First-principles data

With DFT-PBEsol, we obtain for Mg3ZnS3Te (space group R3m) (on the lattice of Cd3ZnS3Te) (remark: without LO-TO splitting) a highest optical phonon frequency at Γ of 309 1/cm. Calculations on the sodium uranium oxide Na$_{3}$UO$_{4}$ (space group I4/mmm) with DFT-HSE06 yield a largest on-site spin moment of 0.800 μB. With LAK, we obtain for Rb$_{2}$TeO$_{4}$ (space group I4/mmm) a harmonic average of the effective mass of holes over crystal directions of 2.312 m_0. With mTASK, we obtain for the cesium magnesium hydride Cs$_{2}$MgH$_{4}$ (space group I4/mmm) (biaxially strained by +1.2% in the (100) plane) a computed band-gap energy of 7.00 eV. Calculations on intermetallic Zr$_{2}$VAl$_{3}$ (space group R$\bar{3}$m) (+1.2% strain applied along the [0001] axis) with PET-OMat-S (machine-learned potential) yield a volume of 17.9 Å³/atom. With BLYP+SOC, we obtain for NiSr$_{2}$O$_{2}$F$_{2}$ (space group I4/mmm) a computed band-gap energy of 0.00 eV. Calculations on the scandium gallium silicide Sc$_{3}$Ga$_{4}$Si$_{2}$ (space group P$\bar{6}$2m) with DFT-r2SCAN yield a basal-plane ρ$_{e}$-ph at 300 K of 35.43 μΩ-cm, a phonon-induced electrical resistivity in the c direction at 300 K of 57.89 μΩ-cm, an electron-phonon coupling constant λ of 0.378 and a 300 K electron mean free path of 5.437 nm. With DFT-r2SCAN, we obtain for MoSi2-type AlAu$_{2}$ a lowest zone-center optical phonon frequency (negative if imaginary) of 86.25 1/cm. With HSE06+BSE, we obtain for TiSc$_{2}$GeO$_{7}$ (space group Cm) an electron–hole binding energy of the lowest direct excitonic state of 1.419 eV, an energy of the lowest optically active exciton of 4.667 eV and a refractive index at 589 nm including excitonic effects of 2.079. Calculations on the magnesium aluminum titanium oxide MgAl$_{2}$TiO$_{6}$ (space group R$\bar{3}$) with HSE06+BSE yield an electron–hole binding energy of the lowest direct excitonic state of 1.486 eV, an energy of the lowest optically active exciton of 3.912 eV and a refractive index at 589 nm including excitonic effects of 2.036. Calculations on intermetallic V$_{5}$Al (space group Cmmm) (pressurized to 15 GPa) with PET-OMat-S (machine-learned potential) (remark: without LO-TO splitting) yield a highest optical phonon frequency at Γ of 439 1/cm. Calculations on Cd3ZnSe4 (space group R3m) with r2SCAN+rVV10 yield a formation energy from the elements of -0.73 eV per atom.